Calculated properties

The (100) surface plane of anti-Th3P4-type Bi3Pr4 (terminated by half a plane of Pr, with Bi beneath) was studied in r2SCAN+rVV10, where its WF equals 3.03 eV.
Within r2SCAN, the (101) surface of LaAg2Si2 [I4/mmm] (ending in Ag over Si) is found to have a WF of 4.57 eV.
The (100) surface plane of tetragonal NiSrSi3 [I4mm, tetragonal] (NiSrSi3-terminated, with NiSrSi3 beneath) was studied in r2SCAN, where its WF equals 3.68 eV.
Within r2SCAN, the (100) surface of CaY4Ag5 [P4/mmm] (ending in 2 Ag (out of 5 Ag) over CaY4) is found to have a WF of 3.69 eV.
The (100) surface plane of cubic CmPt2 [Fd-3m, cubic] (Cm-terminated, with 2 Pt beneath) was studied in r2SCAN, where its WF equals 3.20 eV.
Within r2SCAN, the (101) surface plane of tetragonal Cr2Sc2Ba3As2O5 [I4/mmm, tetragonal] (ScO-terminated, with O beneath) is found to have a WF of 3.37 eV.
The (001) surface of ScPt2Si [Cmcm] (ending in half a plane of ScSi over Pt) was studied in r2SCAN, where its WF equals 3.57 eV.
The (010) surface of Li4(O2)3 [Cc] (ending in 2 O (out of 3 O) over 2 Li, 2 Li, 3 O, 2 O, O, 2 Li, 2 Li, O, 2 O, 3 O, 2 Li, 2 Li, 3 O and 2 O) was studied in r2SCAN, where its WF equals 5.19 eV.
Within r2SCAN, the (103) surface of AgInSbS4 [Imma] (ending in Sb over 3 S) is found to have a WF of 5.23 eV.
The (01-12) surface of Ta14AuS2 [R-3] (ending in Ta over 2 Ta) was studied in r2SCAN, where its WF equals 3.76 eV.
The (001) surface plane of monoclinic V4NiS8 [C2/m, monoclinic] (terminated by 2 S, with V beneath) was studied in r2SCAN, where its WF equals 5.67 eV.
The (001) surface of Ta3Te4 [C2/m] (ending in Te over Ta) was studied in r2SCAN, where its WF equals 4.64 eV.
Within r2SCAN, the (211) surface plane of cubic Zn4P6N12Te [I-43m, cubic] (terminated by half a plane of N, with 2 P beneath) is found to have a WF of 6.09 eV.
Within r2SCAN, the (001) surface of ScCoSi2 [Cmcm] (ending in Si over ScCo) is found to have a WF of 4.42 eV.
The (11-21) surface plane of hexagonal Ti2Ge [P-62m, hexagonal] (TiGe-terminated, with Ti beneath) was studied in r2SCAN, where its WF equals 3.89 eV.
Within r2SCAN, the (10-10) surface plane of hexagonal Zn3Pt2La [P6/mmm, hexagonal] (LaZn-terminated, with Pt beneath) is found to have a WF of 3.05 eV.